Calculated properties

CrNi2Pt3 (#65) by DFT (r2SCAN) -> E_form -0.2 eV atom⁻¹
La4IrPSe2 (P2/m) by r2SCAN+rVV10 -> E_form -1.8 eV atom⁻¹
Ta5NbSb2 (#115) by DFT (r2SCAN) -> E_form -0.2 eV atom⁻¹
(H3O)2UF6 (C2/m) by r2SCAN+rVV10 -> E_form -2.2 eV atom⁻¹
ScHfFe2 (#225) by DFT (r2SCAN) -> E_form 0.0 eV atom⁻¹
ZnScInF6 (#149) by DFT (r2SCAN) -> E_form -3.1 eV atom⁻¹
NdRh3B2 (P6/mmm) by DFT (r2SCAN) -> E_form -0.7 eV atom⁻¹
Np2Be4AlSi3 (#115) by DFT (r2SCAN) -> E_form -0.3 eV atom⁻¹
fcc titanium by DFT (r2SCAN) -> E_form 0.1 eV atom⁻¹
NpAm2O6 (P-3m1) by r2SCAN+U -> E_form -3.3 eV atom⁻¹
CuMgBr4 (C2/m) by r2SCAN+rVV10 -> E_form -1.0 eV atom⁻¹
LaAgHg (#187) by DFT (r2SCAN) -> E_form -0.5 eV atom⁻¹
Y2Ir4ZnGa3 (P-4m2) by DFT (r2SCAN) -> E_form -0.8 eV atom⁻¹
Sc5Cu2Te (#140) by DFT (r2SCAN) -> E_form -0.5 eV atom⁻¹
ZrSe2S (#11) by r2SCAN+rVV10 -> E_form -1.3 eV atom⁻¹
gamma0-lithium magnesium orthosilicate by DFT (r2SCAN) -> E_form -2.8 eV atom⁻¹